{"compound": "bare NiSi(010), in the setting Pnma, whose b is the shortest axis", "system": "surface Ni atom (bonded to 4 Si, and to Cl of the adsorbate; 0.1 Å above the adsorbate-free surface's top heavy atom) beside reacted AlMeCl2 (split into AlCl2 (on Ni and Si) and CH3 (on Si)), coverage 0.89 per nm²", "method": "RPBE ΔSCF on r2SCAN+rVV10 geometries", "remark": "its lab check passed, but had no case like this; the thin slab distorts; the surface is metastable, as it has a lower form; other products may be lower", "Ni 2p3/2 BE shift from the substrate signal [eV]": -0.95}